Simulation summary

formula; space group; system; method; result
WMoSSe2Te; P3m1; -; HSE06+D3(BJ); computed ε(lowest unoccupied) − ε(highest occupied) 0.000 eV
trigonal lithium metaniobate; -; neutral F_i, 40-atom supercell; HSE06 hybrid DFT; "computed ε(lowest unoccupied) − ε(highest occupied) 2.629 eV; total magnetization of the cell 1 μ_B; largest atomic spin magnetic moment 0.486 μ_B"
ScNi2B; P3_212; Fe_Ni, substituted fraction x = 1/18; r2SCAN meta-GGA; computed ε(lowest unoccupied) − ε(highest occupied) 0.000 eV
WMoS3Se; P-3m1; As_Se, substituted fraction x = 1/6; HSE12s; computed ε(lowest unoccupied) − ε(highest occupied) 0.000 eV
CsGaBiH; P3m1; neutral V_Ga, 36-atom supercell; r2SCAN+D4; computed ε(lowest unoccupied) − ε(highest occupied) 0.000 eV
NiTeS; -; neutral Ni vacancy in a sheet, 36-atom cell; HISS; computed ε(lowest unoccupied) − ε(highest occupied) 0.134 eV
InGa2PAs2; P3m1; neutral V_In (site 1 of 2), 36-atom supercell; r2SCAN meta-GGA; computed ε(lowest unoccupied) − ε(highest occupied) 0.000 eV
Cu2GaAlSe4; I-42m; Bi_Se, substituted fraction x = 1/16; r2SCAN+rVV10; computed ε(lowest unoccupied) − ε(highest occupied) 0.000 eV
GeAs2Te4; R-3m; Fe_Ge, dopant: Fe, 25%; rVV10; computed ε(lowest unoccupied) − ε(highest occupied) 0.000 eV
strontium tin oxide (SrSnO3); Imma; Rh_Sn, dopant: Rh, 25%; mBJ; computed ε(lowest unoccupied) − ε(highest occupied) 0.848 eV
In5Al2Sb7; Imm2; neutral V_Sb (site 2 of 4), 28-atom supercell; HSE06 hybrid DFT; computed ε(lowest unoccupied) − ε(highest occupied) 0.000 eV
beta-gallium monoselenide; -; Ta_Se, substituted fraction x = 1/16; HSE06+D3(BJ); "computed ε(lowest unoccupied) − ε(highest occupied) 0.155 eV; total magnetization of the cell 1 μ_B; largest atomic spin magnetic moment 0.593 μ_B"
Cs4Re6Se13; C2/c; Os_Re (site 2 of 3), substituted fraction x = 1/12; DFT-LDA; computed ε(lowest unoccupied) − ε(highest occupied) 0.112 eV
InGa2P3; P-4m2; neutral Ga vacancy (site 1 of 2), 24-atom cell; r2SCAN meta-GGA; computed ε(lowest unoccupied) − ε(highest occupied) 0.000 eV
β-moly disilicide; P6_222; Rh_Si, substituted fraction x = 1/18; HSE06 hybrid DFT; computed ε(lowest unoccupied) − ε(highest occupied) 0.000 eV
Zn4S2SeTe; Pm; Al_Zn (next to 3 S and 1 Se), 25% aluminum, -2.4% biaxial epitaxial strain on (001), i.e. {10-10} referred to the hexagonal parent cell; DFT (PBEsol); computed ε(lowest unoccupied) − ε(highest occupied) 0.000 eV